Computed values

Task: estimate the r²SCAN ΔSCF result for an In atom (neighbours O at 2.08, 2.13, 2.16 and 2.20 Å; H at 1.99 Å; nearest metal Ga at 3.04 Å; 1.99 Å from the defect) at an O vacancy holding one H (charge +1; as H on metal; the missing O was bonded to 4 In; nearest metals In at 2.1 Å, In at 2.1 Å, In at 2.4 Å, In at 2.5 Å and Ga at 3.4 Å) in a-In-Ga-O (cation ratio In:Ga = 2:1) (remark: not checked against measurements; a learned potential made the glass; without the cell's charged background, about 0.2 eV higher per unit of positive charge).
Answer: ΔBE(In 3d) relative to the In mean in the defect-free film 0.38 eV

Task: estimate the LAK ΔSCF on r²SCAN geometries result for an In atom (neighbours O at 2.07, 2.22, 2.27, 2.27 and 2.37 Å; H at 1.73 Å; nearest metal Zn at 2.90 Å; 1.73 Å from the defect) at an O vacancy with one H 3.4 Å away (charge -1; as H on metal; the missing O was bonded to 3 In and 1 Zn; the metals nearest to the vacant site are In at 1.7 Å, Zn at 2.0 Å, Zn at 2.2 Å, Zn at 2.7 Å and Zn at 3.0 Å) in a-In-Zn-O (cation ratio In:Zn = 1:3) (remark: not checked against measurements; a learned potential made the glass; it may ionize in a larger cell; metals trap two of the electrons, and in HSE06 such forms are almost never as stable as charge +1; without the cell's charged background, about 0.2 eV higher per unit of positive charge).
Answer: ΔBE(In 3d) relative to the In mean in the defect-free film -0.24 eV